Computed values

Task: estimate the DFT (PBEsol) result for MgY₃N [R3̄c] (remark: without LO-TO splitting).
Answer: top optical phonon 371 cm-1

Task: estimate the DFT (PBEsol) result for Zr4IrPt [P4/mcc] (remark: without LO-TO splitting).
Answer: top optical phonon 226 cm-1

Task: estimate the PET-OMat-S (machine-learned potential) result for La₃Pt₂In₃ [P6̄2m] (remark: without LO-TO splitting).
Answer: top optical phonon 135 cm-1

Task: estimate the PET-MAD-S 1.6 (machine-learned potential) result for YRh₂As₂ [P4/nmm] (remark: without LO-TO splitting).
Answer: top optical phonon 284 cm-1